DFT results

strontium nickel tungstate [C2/m] by r2SCAN+U -> sizes of spin moments (with spin-orbit coupling, Ni) 1.71 μB